r2SCAN gives Ru at the Σ3 STGB (boundary plane (111), tilt axis [1-10]) in bcc Mo (1.45 at/nm² of solute) (remark: this method missed its lab check) a segregation energy from its most stable site in bulk Mo (negative if bound) (most stable site) of -1.18 eV.